First-principles data

monoclinic TiSn3S6Se2 (space group C2, #5), neutral point defect V_S (site 1 of 3), periodic cell with 24 atoms by DFT-r2SCAN -> average outward displacement of the defect's nearest neighbors 0.065 angstrom, maximum host-atom displacement Δr_max 0.456 angstrom
trigonal Nb3Mn8In (space group P3m1, #156), point defect W_Nb (next to 1 In, 12 Mn and 3 Nb), 1/9 substitution by DFT-PBEsol -> DOS within ~0.4 eV of E_F 1.247 states/eV per atom
trigonal FeCo8Ni3 (space group P-31m, #162) by PBEsol+DMFT -> maximum PM-phase persistent d-shell moment 1.747 μ_B, largest instantaneous d-shell magnetic moment 2.364 μ_B, quasiparticle mass enhancement 2.287
Nb8CuNi3Al12 (space group R-3m) by DFT-r2SCAN -> volume 15 Å³ per atom
Ti2Mo2S7Te (space group P3m1), neutral Te-on-S antisite (site 6 of 7), 36-atom cell by HSE06+D3(BJ) -> DOS within ~0.4 eV of E_F 0.211 states/eV per atom, spin polarisation near the Fermi level 31.56 %, highest spin moment of any atom 0.577 μ_B
CoPtNi2Al2 (space group P4mm), Cu substituting for Co, 1 in 4 by DFT-r2SCAN -> lattice parameter a 2.880 angstrom, c 8.863 angstrom, ⟨d_NN⟩ (dopant site, 13-fold coordination) 2.671 angstrom, change in cell volume per atom 0.556 %
beta-W-type Nb3In, point defect Ir_In, 1/8 substitution by r2SCAN+SOC -> DOS within ~0.4 eV of E_F 1.125 states/eV per atom
Mg2RhAu (space group P4/mmm) by MACE-MPA-0 (machine-learned potential) -> formation energy from the elements -0.6 eV atom⁻¹
orthorhombic La2CoO4 by DFT-r2SCAN -> lattice parameter a 5.400 angstrom, cell parameter along the b axis 12.75 angstrom, c 5.552 angstrom [expt.: a = 3.896, c = 12.66 Å (distorted K2NiF4 type, pseudo-tetragonal cell, on the paper's own axes)]
monoclinic Ga5Al2P7 (space group Cm, #8), neutral point defect Ga_P (site 4 of 7), periodic cell with 42 atoms by DFT-HSE06 (remark: doubtful: the moment doesn't fit the electron count, so bands are partly filled on this k-mesh) -> theoretical largest energy gap near the Fermi level 0.892 eV, theoretical E_LUMO − E_HOMO 0.000 eV, total magnetic moment per cell 1.5 μ_B, highest spin moment of any atom 0.220 μ_B
monoclinic Mg6SSe5(010) surface (space group C2/m, #12), slab thickness = 17.2 Å by DFT-PBEsol -> VBM depth below vacuum 4.9 eV
hexagonal SnZnTe2 (space group P6_3mc, #186), 2D slab, 2L by rVV10 -> direction-averaged hole mass m_h (harmonic mean) 0.644 mₑ
tetragonal GdFe2B2(100) surface (space group I4/mmm, #139), slab thickness = 7.2 Å by DFT-r2SCAN -> surface energy per unit area 2.1 J/m2
monoclinic BeTlCl3(110) surface (space group C2/m, #12), slab thickness = 13.6 Å by vdW-DF2 -> VBM depth below vacuum 7.3 eV
orthorhombic IrNiGe2 (space group Pmc2_1, #26), neutral point defect V_Ge (next to 2 Ge, 2 Ir and 4 Ni), 32-atom cell, chemical potentials of the pure elements by AM05 (remark: doubtful: it includes the strain energy of another functional's geometry) -> E_form 3.1 eV
trigonal Y3NiGa3Si2 (space group P31m, #157), neutral point defect Si_Ga, 27-atom cell, chemical potentials of the pure elements by SOGGA11 (remark: doubtful: it includes the strain energy of another functional's geometry) -> E_form 0.4 eV
monoclinic Na10CuAgAs4 (space group P2/m, #10) by DFT-HSE06 (remark: doubtful: it includes the strain energy of another functional's geometry) -> energy relative to the composition-weighted average of Na5AgAs2 and Na5CuAs2 in their R-3m forms 1.421 meV atom⁻¹
monoclinic Cu2HgSnSSe3 (space group Cm, #8), point defect Cl_Se (site 1 of 2), 1/12 substitution by r2SCAN+rVV10 (remark: doubtful: it includes the strain energy of another functional's geometry) -> energy of substitution 0.1 eV
monoclinic TaSn4S5Se5 (space group Cm, #8), 2D slab, 1 monolayer by r2SCAN+D3(BJ) -> cleaving energy 0.3 J/m2
orthorhombic Mg2GeO4 (space group Pbam, #55) by DFT (LDA) (remark: doubtful: it includes the strain energy of another functional's geometry) -> formation energy from the elements -2.6 eV atom⁻¹
rhombohedral KSnF3(10-11) surface (space group R-3, #148), slab thickness = 10.7 Å by HISS -> VBM depth below vacuum 6.2 eV
orthorhombic BaPd2P2 (space group Cmme, #67) by rMS-RPBEl -> DOS within ~0.4 eV of E_F 0.520 states/eV per atom
rhombohedral InNiO3 (space group R3c, #161) by DFT-r2SCAN -> highest spin moment of any atom 0.978 μ_B
SiAs2, neutral point defect V_Si (site 2 of 2) in a sheet, periodic cell with 48 atoms by DFT (LDA) -> VBM depth below vacuum 5.4 eV